When the [0$\bar{1}$1] step (for a miscut toward (100)) on the (211) surface of Mo (molybdenum) [Im$\bar{3}$m] (unreconstructed, one layer high, from the vicinal (12 5 5) surface with terraces 15.3 Å wide, for the Mo atom with 10 neighbours within 3.25 Å) is calculated with GGA-PBEsol, the atomic shift from the bulk-truncated position perpendicular to the vicinal plane (positive toward the vacuum) is -0.11 Å, the average bond length change relative to bulk is -1.4 % and the centre of gravity of the occupied d states referenced to the Fermi energy is -2.15 eV. When the (111) surface of NiSi2 [Fm-3m] (fluorite-type structure, 15.5 Å slab, relaxed in the 1×1 cell, cut between atomic planes 1.55 Å apart, with Si outermost on both sides, for the Si atom 1.42 Å below the outermost atom) is calculated with r²SCAN, the out-of-plane displacement Δz from the bulk site (positive outward) is 0.04 Å, the magnitude of the lateral shift from the unrelaxed bulk position is 0.00 Å, the QTAIM atomic charge is 0.52 e and the shortest Si-Ni interatomic distance is 2.308 Å. We ran GGA-PBEsol on the [3$\bar{3}$1]-oriented step edge on the (110) face of WSi$_{2}$ (tungsten disilicide) (C11b structure, unreconstructed, one layer high, from the vicinal (2 1 -3) surface with terraces 3.4 Å wide, for the W atom with 6 neighbours within 3.13 Å) and found that its atomic shift from the bulk-truncated position perpendicular to the vicinal plane (positive toward the vacuum) is -0.15 Å, its average bond length change relative to bulk is -3.7 % and its centre of gravity of the occupied d states referenced to the Fermi energy is -2.29 eV. We ran r²SCAN on the (110) facet of NbAl$_{3}$ (niobium trialuminide) [I4/mmm] (D022 structure, 16.3 Å slab, relaxed in the 1×1 cell, cut between atomic planes 1.35 Å apart, with Al outermost on one side and Nb and Al on the other, on the side cut with Nb and Al outermost, for the Al atom 0.01 Å below the outermost atom) (remark: r2SCAN probably overstates the clean faces' magnetism) and found that its out-of-plane displacement Δz from the bulk site (positive outward) is -0.02 Å, its magnitude of the lateral shift from the unrelaxed bulk position is 0.22 Å, its QTAIM atomic charge is 0.04 e and its closest Al–Al separation is 2.71 Å. When a kink in the alternating A- and B-type close-packed steps on the (0001) surface of Ru (ruthenium) [P6$_{3}$/mmc] (unreconstructed, from the vicinal (-1 3 -2 18) surface with kinks 6.7 Å apart and terraces 8.4 Å wide, mean of the A and B steps, mean over the Ru atoms with 7 neighbours within 3.15 Å) is calculated with GGA-PBEsol, the atomic shift from the bulk-truncated position perpendicular to the vicinal plane (positive toward the vacuum) is -0.15 Å, the average bond length change relative to bulk is -2.6 % and the centre of gravity of the occupied d states referenced to the Fermi energy is -2.58 eV. When the [11$\bar{2}$]-oriented open step edge on the (111) face of Rh (rhodium metal) [Fm$\bar{3}$m] (unreconstructed, one layer high, from the vicinal (354) surface with terraces 10.7 Å wide, for the Rh atom with 8 neighbours within 3.20 Å) is calculated with GGA-PBEsol, the atomic shift from the bulk-truncated position perpendicular to the vicinal plane (positive toward the vacuum) is -0.10 Å, the average bond length change relative to bulk is -1.3 % and the centre of gravity of the occupied d states referenced to the Fermi energy is -2.49 eV. When the [001]-oriented step edge on the (110) face of RuAl (ruthenium aluminide) [Pm$\bar{3}$m] (unreconstructed, one layer high, from the vicinal (430) surface with terraces 14.7 Å wide, second lowest-energy edge termination in PBEsol at midway chemical potentials, whose least coordinated atom is Ru with 8 neighbours, with 0.5 fewer Al atoms per period than the crystal and its terraces would have, for the Ru atom with 8 neighbours within 3.09 Å) is calculated with GGA-PBEsol, the atomic shift from the bulk-truncated position perpendicular to the vicinal plane (positive toward the vacuum) is -0.23 Å, the average bond length change relative to bulk is -2.2 % and the centre of gravity of the occupied d states referenced to the Fermi energy is -1.85 eV. We ran GGA-PBEsol on the [3$\bar{3}$1]-oriented step edge on the (110) face of MoSi$_{2}$ (molybdenum disilicide) (C11b structure, unreconstructed, one layer high, from the vicinal (5 4 -3) surface with terraces 10.2 Å wide, for the Mo atom with 6 neighbours within 3.13 Å) and found that its atomic shift from the bulk-truncated position perpendicular to the vicinal plane (positive toward the vacuum) is -0.11 Å, its average bond length change relative to bulk is -3.2 % and its centre of gravity of the occupied d states referenced to the Fermi energy is -2.18 eV.